At the r²SCAN level, Pt₂Ge₂TeS (P2₁, monoclinic) (at 20 gigapascals) shows a lattice parameter a of 5.888 angstrom, a b-axis lattice constant of 5.886 angstrom, a c lattice constant of 5.895 angstrom, a ρ_calc of 11.31 g/cm³, a ⟨dNN⟩ of 2.388 angstrom and a shortest bond length from Te to its first coordination sphere of 2.506 angstrom.
At the r²SCAN level, Cs₂CaTe₂ (Ibam, orthorhombic) shows a formation energy from the elements of -1.50 eV/atom.
At the HSE06 level, RuGa₂ (Fddd, orthorhombic) (at 3 gigapascals) (remark: without LO-TO splitting) shows a maximum zone-center phonon frequency (no LO-TO splitting) of 304 cm⁻¹.
According to revTPSS, GaAl₃As₄ (P4̄3m, cubic) has an average volume per atom of 22.9 Å³/atom.
At the HSE06 level, AlInS₃ (Cc, monoclinic) shows a formation energy from the elements of -0.93 eV/atom.
According to PET-MAD-S 1.6+D3(BJ) (machine-learned potential), Ca₂SeF₂ (I4/mmm, tetragonal) has an average volume per atom of 17.4 Å³/atom.
According to MS0, Hg2SnSiBi4 (I-4) (remark: doubtful: it includes the strain energy of another functional's geometry) has a formation energy from the elements of 0.17 eV/atom.
Experimentally, La2Se3 (I-43d) has a formation enthalpy of -933.5 kJ/mol. According to PET-OMAD-S (machine-learned potential), La2Se3 (P21/m) has a formation energy from the elements of -1.82 eV/atom.
In experiments on unstrained CdSnP2 (chalcopyrite, I-42d), the band gap is 1.17 eV (298 K, direct). According to r²SCAN, chalcopyrite CdSnP2 (I-42d) (+3% shear strain between [110] and [001]) has a calculated energy band gap of 0.71 eV.
According to HSE06, Ta2V3 (Fmmm) (at 4 GPa) has an average volume per atom of 14.9 Å³/atom.
At the r2SCAN0 level, SrNi₂F₆ (P3̄1m, trigonal) shows a maximum local spin moment of 1.820 μB.
At the HSE06 level, sodium indate (I4̄2d, tetragonal) (remark: doubtful: it relaxed to a cell whose proportions differ from the given one's by over 8%) shows an average volume per atom of 15.9 Å³/atom.